an extra Rh atom in amorphous InGaZnO4, Fermi level at mid-gap by DD-PBE0 on r²SCAN geometries (remark: not checked against measurements; a learned potential made the glass) => most stable charge state 3 e
gaseous MoCpH, name: (cyclopentadienyl)hydridomolybdenum by ωB97M-V//ωB97X-D3(BJ) (remark: the singlet is spin-contaminated, so the true gap is probably about twice this; a ground state's spin is unsure) => electronic energy of the singlet relative to the triplet 0.23 eV
elementary step CH3CH* → CH2CH* + H* on β-Mo2N(001) (Mo/N termination) by rev-vdW-DF2 => C-H distance in the transition state (breaking bond) 1.67 Å, magnitude of the transition state's imaginary frequency (rigid slab) 811 cm-1, net Bader charge on the adsorbate in the transition state -0.86 e, zero-point correction to the forward barrier -0.08 eV
a-In-Zn-O (cation ratio In:Zn = 2:1), O atom (neighbours Zn at 2.09 Å (which has 5 O), Zn at 2.14 Å (5 O), In at 2.22 Å (6 O), In at 2.25 Å (5 O); 2.76 Å from the defect) at an O vacancy holding one H (charge 0; as H on metal; the missing O was bonded to 3 In; nearest metals In at 2.0 Å, In at 2.0 Å, In at 2.7 Å, In at 3.4 Å and In at 3.5 Å) by r2SCAN (remark: not checked against measurements; a learned potential made the glass; it may ionize in a larger cell; this form is never the stable one in HSE06) => isotropic ¹⁷O hyperfine coupling -39.2 MHz, principal ¹⁷O hyperfine value (smallest in size) -29.5 MHz, principal ¹⁷O hyperfine value (middle in size) -30.0 MHz, principal ¹⁷O hyperfine value (largest in size) -58.1 MHz
Pca2₁ HfO2 with 6.25% Si on the cation sites, (001) film at -2% biaxial strain, one quasi-random Hf30Si2O64 cell, uniform polarization reversal with the polar and spacer layers swapping roles by HSE06 on r²SCAN+rVV10 geometries => calculated band gap (at the transition state) 6.3 eV
Re on Mo's site beside a vacancy of Te in free-standing monolayer 2H-MoTe2 by r²SCAN+rVV10 (remark: a lower bound, as the guest's own compounds aren't counted; not checked against measurements) => formation energy when neutral (Mo-rich, with Re from hcp Re) 3.29 eV, formation energy when neutral (Te-rich, with Re from hcp Re) 2.96 eV
anion dissociation (GeH3I⁻ → GeH3 + I⁻, gas phase) by ωB97M-V//ωB97X-D3(BJ) (remark: not checked against measurements) => dissociation energy at 0 K 0.52 eV
the aqueous cleavage of the B-O bond of BF2-OSi(OH)3 (a cluster model of borosilicate glass) by acid hydrolysis with H3O⁺, 3 further explicit waters, etchant at 1 mol/L, associative path by PBE0-D3(BJ)/SMD//B3LYP-D4 (remark: this method missed its lab check; rough, as its top isn't a saddle; a lower path may exist; probably too high, as the hydronium must stay beside the bond) => Gibbs energy barrier at 25 °C (largest rise from the reactants or any minimum reached first) 43.5 kJ/mol, log10 of the Eyring rate per bond in s⁻¹ (25 °C, 1 mol/L of etchant) 5.2
vanadium–krypton neutral-atom pair in isolation, lowest electronic state found, relative to the separate atoms by scalar-relativistic LDA (remark: not checked against measurements) => interaction energy (1.2 Å apart) 53.31 eV, interaction energy (1.3 Å apart) 35.46 eV, interaction energy (1.4 Å apart) 23.70 eV, interaction energy (1.5 Å apart) 15.82 eV, interaction energy (1.6 Å apart) 10.38 eV, interaction energy (1.8 Å apart) 4.162 eV
4L MoSe2 (AbA/BcB/CbC/BcB), sites lettered from the bottom, anions in capitals by rev-vdW-DF2 with spin-orbit coupling (remark: not checked against measurements) => share of the conduction band minimum on layer 1 from the bottom 18 %, share of the conduction band minimum on layer 2 from the bottom 35 %, share of the conduction band minimum on layer 3 from the bottom 33 %, share of the conduction band minimum on layer 4 from the bottom 14 %
Σ9 (114)[1-10] symmetric tilt grain boundary in rock-salt TaC by r²SCAN + Landauer transport (remark: this method missed its lab check on pure metals' clean boundaries; may not be converged) => specific resistance 1.73 fΩ m², mean electron reflection probability 64.2 %, Landauer conductance per area 0.3713 ×10¹⁵ S/m²
zinc-blende SiGe, silicon interstitial (Si(i)), an ordered alloy, charge +1, spin 1/2, about C1 symmetry by r²SCAN on HSE06 geometries (remark: this charge is never the stable one; sensitive to the k-mesh) => net spin on all the Ge atoms 0.35 electrons, net spin on all the Si atoms 0.65 electrons
H interstitial in amorphous In-Zn-O (In:Zn = 1:3), mean over sites by HSE06 (remark: a learned potential made the glass; not checked against measurements; in r2SCAN it would probably ionise first at some sites; a larger cell would probably lower r2SCAN's barrier at some sites) => lowest single-hop barrier (charge -1, H moves among the metals) 0.69 eV
zircon (ZrSiO4), iridium replacing zirconium (Ir(Zr)) by HSE06 (remark: spin-orbit coupling matters here, and is left out; less sure for a partly filled d or f shell; the host's gap may be too narrow) => transition level above valence band (+2/+1) 0.43 eV, transition level below conduction band (+2/+1) 6.02 eV, transition level above valence band (+1/0) 1.77 eV, transition level below conduction band (+1/0) 4.68 eV, transition level above valence band (0/-1) 2.54 eV, transition level below conduction band (0/-1) 3.90 eV
pristine cobalt (0001) substrate, surface Co atom (bonded to 9 Co, and to N of the adsorbate; level with the adsorbate-free surface's top heavy atom; one of 2 alike) beside reacted NF3 (split into N (on Co) and 3 × F (on Co)), coverage 1.19 per nm² by PBEsol ΔSCF on r²SCAN+rVV10 geometries (remark: its lab check passed, but had no case like this; its calibration, in a metal, may not carry over; other products may be lower; about the mean of a spin-split line) => core-level Co 2p3/2 binding energy (from the Fermi level, calibrated to one measured line) 778.52 eV
GaN, selenium replacing nitrogen (Se(N)) by HSE06 (remark: a further charge may be stable; this method missed its lab check) => highest stable charge 1 e, lowest stable charge 0.00 e